Simulation summary

crystal  system  theory  remark  solute segregation energy, referenced to an interstitial site in bulk W (negative values favour segregation) [eV]
B solute at the Σ11 (332)/[1-10] symmetrical tilt grain boundary of bcc W  W substitutional site, 0.6 Å off the boundary plane, 1 solute/0.94 nm²  DFT-r2SCAN  this method missed its lab check  -1.94